Within dielectric-dependent r2SCAN hybrid on r2SCAN geometries, Sn on Ga's site at the Ga core of the perfect 60° dislocation in GaAs (space group F-43m) (Burgers vector 1/2⟨110⟩, line along ⟨110⟩, glide plane (111), core structure: glide set, with a 5/7 ring and a single period, one defect per 16.0 Å of line) (remark: the same calculation in r2SCAN missed its lab check in Si; includes the potential of a charged line, which depends on the cell) is found to have a dislocation binding energy with the Fermi level at the middle of the band gap, positive if attractive, defect charge +1 in the bulk and -1 at the dislocation core of 0.39 eV. Within HSE06 on r2SCAN geometries, He interstitial at the C core of the vacancy-type Frank partial in hexagonal SiC (space group P6_3mc, #186) (4H polytype, b = 1/4[0001], u = ⟨11-20⟩, stacking-fault plane (0001), lowest-energy core model found, linear defect density 1 per 12.3 Å) (remark: the same calculation in r2SCAN missed its lab check in Si; the clean core has a lower form, which was corrected for; the core shifts or is rebuilt, so it depends on the defects' spacing; an electronic state is unsure) is found to have a dislocation binding energy of the defect with charge 0, positive if attractive of 0.39 eV. H_i at the core of the undissociated screw dislocation in cubic InP (space group F-43m, #216) (Burgers vector 1/2⟨110⟩, line along ⟨110⟩, core structure: glide set, reconstructed with a double period, one defect per 16.7 Å of line) was studied in HSE06 on r2SCAN geometries (remark: the same calculation in r2SCAN missed its lab check in Si), where its dislocation binding energy of the defect with charge +1, positive if attractive equals 1.03 eV and its dislocation binding energy of the defect with charge -1, positive if attractive equals 1.62 eV. Within DFT (r2SCAN), interstitial hafnium atom at the Frank partial dislocation bounding an extrinsic stacking fault in cubic Si (space group Fd-3m, #227) (Burgers vector 1/3⟨111⟩, line along ⟨110⟩, fault plane (111), core structure: 5/7 ring, with every atom fourfold, one defect per 15.4 Å of line) (remark: this method missed its lab check) is found to have an E_b to the dislocation (E_b > 0 attractive), E_F − E_VBM = 0.16 eV of 1.62 eV and an E_b to the dislocation (E_b > 0 attractive), E_F − E_VBM = 0.42 eV of 1.84 eV.